Computed values

Task: estimate the B3LYP-D4/C-PCM with 12 explicit outer waters result for [HfF(H2O)7]3+ in water (CN 8 dodecahedron, mult. = 1).
Answer: average hafnium–fluorine bond length 1.996 Å, mean Hf–O(water) bond distance 2.249 Å, count of donated hydrogen bonds to outer-sphere water 12 and no. of H-bonds accepted from outer H₂O 1

Task: estimate the B3LYP-D4/C-PCM with 12 explicit outer waters result for aqueous [HfF3(OH)2(H2O)]⁻ (octahedral, singlet).
Answer: average hafnium–fluorine bond length 2.044 Å, average Hf–O(hydroxide) bond length 2.042 Å, mean Hf–O(water) bond distance 2.302 Å, count of donated hydrogen bonds to outer-sphere water 3 and no. of H-bonds accepted from outer H₂O 8